Ba2SrAs4 (Fdd2), C on As's site, site 16b at 0.08 0 0.01, in the growth that favours it most; r2SCAN+rVV10 with HSE06 band edges; E_form at the VBM (q = +1) 2.63 eV; E_form at the VBM (q = 0) 3.38 eV; E_form at the VBM (q = -1) 4.41 eV
LaY₃O₆ (C2, monoclinic), Zr_{Y}, growth environment most conducive to this defect, lattice site 4c (0.03, 0.28, 0.78); r2SCAN with HSE06 band edges; E_form at the VBM (q = +1) -3.94 eV